Q: What does r²SCAN give for the Σ7 (0001) twist grain boundary in hcp Hf?
A: The radius of the largest interstitial hole, to the nearest nucleus is 2.28 Å.